1. Sc3Ta2NbC6, (010)-oriented film, film thickness ca. 14 Å, Miller–Bravais indices {11-20} in the hexagonal parent, Zr substitution at the outermost Sc positions: r2SCAN density of states within about 0.2 eV of the Fermi level 0.252 states/eV per atom
2. Pt2SnBi, (001)-oriented film, film thickness ca. 15 Å, Miller–Bravais indices {10-10} in the hexagonal parent, As substitution at the outermost Bi positions: N12 (remark: doubtful) density of states within about 0.2 eV of the Fermi level 0.527 states/eV per atom
3. (110) Zr2Al3 surface in P4/m, 14.0 Å thick film: HSE06 density of states within about 0.2 eV of the Fermi level 0.504 states/eV per atom
4. Sc4Ag2CuAl in R-3m, (11-20) surface, 4.7 Å film: HSE06 density of states within about 0.2 eV of the Fermi level 0.810 states/eV per atom
5. Pt7ZnSi2 in I4/mmm: optPBE-vdW density of states within about 0.2 eV of the Fermi level 0.413 states/eV per atom
6. LaRhP in P6_3/mmc: r2SCAN density of states within about 0.2 eV of the Fermi level 0.838 states/eV per atom
7. Sc3P2 in Pnma, (010) surface, 3.7 Å film: PBEsol density of states within about 0.2 eV of the Fermi level 1.726 states/eV per atom
8. (11-20) Co3Ni2Ag surface in P-6m2, 5.1 Å thick film: r2SCAN density of states within about 0.2 eV of the Fermi level 0.764 states/eV per atom, spin polarisation near the Fermi level -56.91 %, largest spin moment on one atom 2.123 μB
9. Ba3Sr4 in I4/mmm, (101) surface, 14.2 Å film: HSE06 density of states within about 0.2 eV of the Fermi level 1.255 states/eV per atom
10. TiW3N4 in Imm2: r2SCAN density of states within about 0.2 eV of the Fermi level 0.382 states/eV per atom
11. Ca2Cu3, (10-10) film, about 11 Å thick, with Sr for the outermost Ca: WC (remark: doubtful) density of states within about 0.2 eV of the Fermi level 0.555 states/eV per atom
12. (110) Au8Ge surface in I4/mmm, 12.3 Å thick film: EV93 density of states within about 0.2 eV of the Fermi level 0.291 states/eV per atom